Task: estimate the rev-vdW-DF2//r²SCAN+rVV10 result for the reaction Sn* + F* + H2O(g) → Sn(OH)* + HF(g) at a top Sn atom (originally bonded to 6 F) on SnF4(001) (1.65 nm² cell) (remark: not checked against measurements).
Answer: ligand-uptake reaction energy -0.12 eV

Q: What does r²SCAN+rVV10 give for F on S's site beside a vacancy of S in the same plane in free-standing monolayer 2H-WS2 (remark: such values missed their lab check)?
A: The (0/+) CTL above the VBM is 0.77 eV, the donor ionization energy (0/+) is 1.20 eV, the ε(+1/0) vs. vacuum is -5.18 eV, the acceptor ionization energy (-/0) is 1.76 eV, the (-/0) CTL below the CBM is 0.22 eV and the ε(0/-1) vs. vacuum is -4.20 eV.

Task: estimate the RPBE//rev-vdW-DF2 result for SiH₃CH₃ adsorbed on a silicon-terminated C54 TiSi₂(111) surface already carrying 1.7 C₆H₆ per square nanometer (lateral cell area: 1.82 nm²) (remark: the same calculation in rev-vdW-DF2 missed its lab check on clean surfaces; an adsorbed state may be short-lived).
Answer: adsorbate binding energy (negative = attractive) 0.27 eV

Q: What does r2SCAN give for an O atom (neighbours Zn at 2.00 Å (which has 4 O), In at 2.12 Å (5 O), In at 2.20 Å (4 O), Zn at 2.27 Å (5 O); 2.88 Å from the defect) at an O vacancy (charge 0; the missing O was bonded to 3 In and 1 Zn; nearest metals Zn at 1.9 Å, In at 1.9 Å, In at 2.1 Å, In at 2.3 Å and Ga at 3.3 Å) in amorphous oxide with a metal composition of In:Ga:Zn = 2:1:3 (remark: such values missed their lab check; a learned potential made the glass; the sign means little, as η is near 1)?
A: The ¹⁷O quadrupolar coupling constant C_Q is -3.06 MHz and the quadrupolar asymmetry parameter η_Q is 0.87.

Q: What does rev-vdW-DF2//r²SCAN+rVV10 give for the etch step (*N)2(*NH)SiF + HF(g) + H2O(g) → (*N)2SiF2···*NH2 + H2O(g) (HF adding across the Si-N back bond (to *NH), with H2O as the proton's relay; biaxially strained by +4%) on β-Si₃N₄(0001) slab capped with 6.0 NH₂/nm² and 6.0 NH/nm² (1.62 nm² slab model) (remark: not checked against measurements)?
A: The coadsorption energy E_coads of both reactant molecules (negative = bound) is -1.30 eV.

Task: estimate the rev-vdW-DF2//r²SCAN+rVV10 result for the ligand transfer F* + Ga(NMe2)3 → NMe2* + GaF(NMe2)2, which hands NMe2 to a top Li atom (originally bonded to 5 F) on LiF(100) (1.18 nm² cell) (remark: not checked against measurements; the product has a lower form).
Answer: energy change of reaction, separated reactants to products after desorption 2.98 eV

Task: estimate the transition-state theory on r²SCAN+rVV10 with RPBE's prefactor result for a single Bi adatom at a close-packed step of Ni(100) (remark: this method missed its lab check on barriers).
Answer: per-path rate constant for interlayer hopping down the step at 25 °C 3.9e-08 s⁻¹, per-path rate constant for interlayer hopping down the step at 100 °C 0.00034 s⁻¹, per-path rate constant for interlayer hopping down the step at 250 °C 11 s⁻¹ and per-path rate constant for interlayer hopping down the step at 400 °C 3300 s⁻¹

Q: What does r2SCAN give for interstitial Co in HfZrO4 (Cmmm) (remark: a lower state may be missing)?
A: The unpaired electron count at charge +4 is 1, the unpaired electron count at charge +3 is 0.0, the unpaired electron count at charge +1 is 2, the unpaired electron count at charge -1 is 0.0, the local magnetic moment on the Co atom in charge state +4, within its PAW sphere is 0.88 μ_B and the local magnetic moment on the Co atom in charge state +1, within its PAW sphere is 1.90 μ_B.

Q: What does r²SCAN+rVV10//rev-vdW-DF2 give for the sublimation 1/2 Ag2(C10H19N2)2(s) → AgC10H19N2(g) (C10H19N2 has SMILES CC(C)(C)N=C1CCC(C)(C)[N-]1) (P21/c molecular crystal with 2 formula units in the primitive unit cell) (remark: the same calculation in rev-vdW-DF2 missed its lab check on differences between like compounds)?
A: The ΔH_subl at T = 298 K is 270.9 kJ/mol.

Q: What does rev-vdW-DF2 on r²SCAN+rVV10 geometries give for one Pb atom on free-standing monolayer 1H-MoTe2 with one Te vacancy in the upper face (remark: not checked against measurements; assumes that the spin changes freely)?
A: The penetration barrier from above, relative to the landing site is 4.10 eV and the through-layer migration barrier for an atom landing on the lower face, relative to its landing site is 1.83 eV.

Q: What does r²SCAN+rVV10 give for a Mo atom (in Cl4MoO; bonded to O and 4 Cl, and to N and 2 Ta of the surface) of reacted MoOCl4 (split into Cl4Mo (on N and Ta) and O (on Ta)) on bare cubic TaN(100), distorted (coverage 0.65 per nm²) (remark: the thin slab distorts; the surface is metastable, as it has a lower form; other products may be lower)?
A: The Mo-O bond distance is 2.13 Å, the smallest bonded Mo–Cl distance is 2.38 Å, the Mo-Cl bond length (max) is 2.53 Å, the Mo–N bond length to the surface is 2.19 Å, the d_min(Mo_ads–Ta_surf) is 2.73 Å and the longest Mo–Ta bond length to the surface is 2.74 Å.

Q: What does HISS give for a regular N atom (as a self-trapping site) near the interface of SiO2 on Si3N4 (z = 3.1 Å into a-Si₃N₄ (z = 0 at interface 1), bonding neighbors: 3 Si) (remark: one site in one model; the same calculation in HSE06 missed its lab check)?
A: The effective correlation energy U for defect charge q = -1 is 0.59 eV.

Task: estimate the PBEsol on rescaled r²SCAN geometries result for a substrate-free layer, 1.18 nm thick, parallel to the (111) plane of Mo (Im3̄m) (13 atomic layers thick, top surface covered by an ordered hydrogen overlayer at 5.8 atoms nm⁻², T = 300 K, current ∥ [101̄]) (remark: not checked against measurements).
Answer: Sharvin conductance per unit width with E_F shifted by -0.2 eV 7.31 G₀/nm, Sharvin conductance per unit width with E_F shifted by -0.1 eV 7.23 G₀/nm, Sharvin conductance per unit width with E_F shifted by +0.1 eV 7.19 G₀/nm and Sharvin conductance per unit width with E_F shifted by +0.2 eV 6.50 G₀/nm

Task: estimate the LAK on r²SCAN geometries result for an O atom (bonded to 1 In and 2 Ga; 3.04 Å from the defect) at interstitial H (charge -1; as a hydroxyl; nearest metals Ga at 2.4 Å, In at 2.5 Å, In at 2.6 Å, Ga at 3.1 Å and In at 3.2 Å) in amorphous In-Ga-O with In:Ga = 1:1 (remark: such values missed their lab check; a learned potential made the glass; metals trap two of the electrons, and in HSE06 such forms are almost never as stable as charge +1; includes a lasting rearrangement of the glass).
Answer: ¹⁷O quadrupolar coupling constant C_Q 4.20 MHz

Q: What does r²SCAN on r²SCAN+rVV10 geometries give for a surface Cu atom (bonded to 9 Cu, and to C of the adsorbate; 0.1 Å above the adsorbate-free surface's top heavy atom; one of 6 alike) beside the adsorbed product of the step W(CO)5* → W(CO)4* + CO* (earlier: W(CO)6 dissociates at its bond to CO) on bare Cu(111) (coverage 1.14 per nm²) (remark: the product may have lower forms)?
A: The initial-state Bader charge of Cu (no core hole) is 0.11 e, the q_Bader(Cu) with the core hole (hole charge included) is 0.57 e and the peak-to-peak variation of the initial-state copper 2p3/2 shift among like atoms is 0.12 eV.

Task: estimate the r²SCAN+rVV10 result for the band of the O-H stretch of OH bonded to Ga and In (one mode per cell) at the reacting site before the step O-HfCl3* + H2O → O-HfCl2(OH)* + HCl (earlier: HfCl4 binds at O-H and loses Cl as HCl) on amorphous InGaZnO₄ surface carrying 6.9 × 10¹⁴ OH/cm² (A_cell = 1.2 nm²) (remark: not checked against measurements; one small patch, and a learned potential made the glass; other bonds also changed, which the equation doesn't show).
Answer: IR intensity per cell from the dynamic dipole normal to the surface 11 km/mol

Q: What does RPBE at r²SCAN's lattice give for Ge on Ga's site next to Mg on Ga's site in wurtzite GaN (P63mc) (charge 0, C1 symmetry)?
A: The average Mg–N bond length over 4 bonds to the defect Mg is 2.029 Å.

Task: estimate the r²SCAN+rVV10 result for GeH₄ on α-cristobalite SiO₂(101) with 4.9 F/nm² (molecularly adsorbed at 0.61 per nm²) (remark: not checked against measurements).
Answer: electronic adsorption energy ΔE_ads, exothermic negative -0.21 eV

Task: estimate the PBEsol result for randomly placed Ta atoms on Al sites in RuAl (Pm-3m) (2.8 per 100 lattice sites, or 6% of the Al sites).
Answer: volumetric mass density 8.52 g/cm3 and volume change relative to the perfect crystal with the same number of lattice sites (uncertainty at least 0.5 percentage points) 1.0 %

Q: What does r2SCAN give for a substrate-free layer, 1.28 nm thick, parallel to the (0001) plane of WC (P6̄m2) (9 atomic layers, W-terminated on both sides, ordered N adlayer of 6.8 atoms/nm² on the top surface, T = 300 K, transport along [112̄0]) (remark: not checked against measurements)?
A: The Sharvin conductance per unit width with E_F shifted by -0.2 eV is 7.96 G₀/nm, the Sharvin conductance per unit width with E_F shifted by -0.1 eV is 7.44 G₀/nm, the Sharvin conductance per unit width with E_F shifted by +0.1 eV is 6.44 G₀/nm and the Sharvin conductance per unit width with E_F shifted by +0.2 eV is 5.54 G₀/nm.

Q: What does r2SCAN give for a H–W defect pair (Hᵢ–W_Hf) in monoclinic HfO₂ (P2₁/c) (total magnetic moment 2 μB for q = -1 and 1 μB for q = -2, metastable configuration at q = -2) (remark: one charge would lose its carrier to a band; from an extrapolated curve; such values missed their lab check)?
A: The lattice relaxation energy in charge state -2, starting from the relaxed structure of charge state -1 is 0.78 eV and the Huang–Rhys factor in charge state -2, starting from the geometry of charge state -1 is 26.

Q: What does LAK on r²SCAN geometries give for BP (F-43m) with Si on 1.56% of the B sites (6.7×10²⁰ cm⁻³) (periodic array of neutral dopants, at the undoped r2SCAN lattice, no spin-orbit coupling) (remark: not checked against measurements)?
A: The band velocity at the Fermi surface normalized to the undoped band's (corrected for the dopant array's band folding) is 0.99, the unfolded spectral weight at the Fermi level is 97 %, the Si contribution to the band at the Fermi level is 2.4 % and the contribution of the replaced host atom to the band at the Fermi surface before doping is 0.6 %.

Task: estimate the HSE06 on r²SCAN geometries result for an O atom (bonded to 1 In, 1 Ga and 1 Zn; 3.81 Å from the defect) at an O vacancy (charge 0; the missing O was bonded to 2 Ga and 1 Zn; nearest metals Ga at 1.5 Å, Ga at 1.5 Å, Zn at 2.0 Å, Ga at 2.9 Å and Zn at 3.5 Å) in amorphous oxide with a metal composition of In:Ga:Zn = 1:3:2 (remark: such values missed their lab check; a learned potential made the glass).
Answer: ¹⁷O quadrupolar coupling constant C_Q 4.98 MHz

Task: estimate the r²SCAN ΔSCF on r²SCAN+rVV10 geometries result for a C atom (bonded to 3 H and N; one of 8 alike) of intact adsorbed Ti(NMe2)4 on pristine Ru(0001) (adsorbate coverage of 0.99 per nm²) (remark: not checked against measurements).
Answer: core-level C 1s binding-energy shift (relative to C bonded to 3 H and N in gaseous Ti(NMe2)4, a mean over 8 such atoms, after adding the adsorbate-free surface's work function) -0.34 eV, initial-state part of the C 1s shift (relative to C bonded to 3 H and N in gaseous Ti(NMe2)4, a mean over 8 such atoms, after adding the adsorbate-free surface's work function) 2.02 eV and final-state (screening) part of the C 1s shift (relative to C bonded to 3 H and N in gaseous Ti(NMe2)4, a mean over 8 such atoms, after adding the adsorbate-free surface's work function) -2.36 eV

Q: What does TASK give for V_Si near the interface of SiO₂ on polar 4H-SiC surfaces (interface model 4) (within the 4H-SiC layer, 1.3 Å from its C-polar (0001̄) face adjoining SiO₂ at interface 2, site bonded to 4 C) (remark: one site in one model; the defect moves or rebonds away from this site; includes a wider rearrangement of the stack; its rebonding leaves an atom further out short of a bond; the same calculation in HSE06 missed its lab check)?
A: The effective correlation energy U for defect charge q = -1 is 0.97 eV.

Task: estimate the B3LYP-D4/C-PCM with no outer waters result for [Cr(C₁₀H₁₂N₂O₈)]- (solvent: water) (distorted octahedral, quartet, ligand bound by 2 amine N and 4 carboxyl O; ligand, in any protonation state: ethylenediaminetetraacetate).
Answer: zero point energy E_ZP 631.2 kJ/mol and ligancy of Cr 6

Q: What does ωB97X-D3(BJ) give for gaseous Ta(NH2)2I3?
A: The dipole moment is 4.08 D.

Task: estimate the LAK on r²SCAN geometries result for a Zn atom (bonded to 5 O; 3.39 Å from the defect) at an O vacancy holding one H (charge +1; as H on metal; the missing O was bonded to 1 In and 3 Zn; nearest metals Zn at 1.8 Å, In at 2.1 Å, Zn at 2.5 Å, Zn at 2.6 Å and Zn at 2.9 Å) in amorphous In-Zn oxide (In:Zn = 1:3) (remark: such values missed their lab check; a learned potential made the glass; the sign means little, as η is near 1).
Answer: C_Q(⁶⁷Zn) -20.5 MHz

Task: estimate the optB86b-vdW on r²SCAN geometries result for Ag diffusing interstitially in Pd₂Si (P6̄2m) (remark: not checked against measurements; the whole cell distorts, so it may depend on the cell's size).
Answer: barrier to migration parallel to the (001) plane 3.39 eV, upper bound on the 3D migration barrier 3.39 eV and solution energy at the highest saddle point, relative to bulk Ag 4.36 eV

Q: What does transition-state theory on HSE06-D3(BJ)//r²SCAN+rVV10 give for the reaction MeOH → OMe* + H* (dissociative adsorption) on clean (110) surface of GaAs (lateral cell area of 1.35 nm²) (remark: r2SCAN+rVV10 missed its lab check on barriers)?
A: The log10 of the reaction rate per free site in s⁻¹ from the gas at 1 Torr and 200 °C is -4.1, the log10 of the reaction rate per free site in s⁻¹ from the gas at 1 Torr and 300 °C is -3.1, the log10 of the reaction rate per free site in s⁻¹ from the gas at 1 Torr and 400 °C is -2.4, the log10 of the rate constant in s⁻¹ from the adsorbed state at 100 °C is -6.9, the log10 of the rate constant in s⁻¹ from the adsorbed state at 200 °C is -2.8 and the log10 of the rate constant in s⁻¹ from the adsorbed state at 300 °C is -0.1.

Task: estimate the r2SCAN result for a Si–F defect pair (Si_Hf–F_O) in zircon-type HfSiO₄ (lowest formation energy configuration for each q) (remark: not checked against measurements).
Answer: lowest eigenvalue of the elastic dipole tensor in charge state -1, with the Fermi level at the VBM (positive for lattice expansion) 9.4 eV, intermediate principal value of the force dipole tensor (elastic dipole, positive for dilation of the crystal) in the -1 charge state, E_F at the valence band top 14.1 eV and elastic dipole tensor, max. principal value (q = -1, E_F at VBM, > 0 for expansion) 16.6 eV

Task: estimate the r²SCAN on HSE06 geometries result for a N–Hf defect pair (N_O–Hf_Al) in alpha-Al₂O₃ (charge +1, spin 1/2, about C1 symmetry, nucleus: Al with 5 O at 1.81 to 2.04 Å and 1 N at 1.93 Å, 1.93 Å from the atom with the most spin).
Answer: Voronoi atomic spin population ρ -0.002 electrons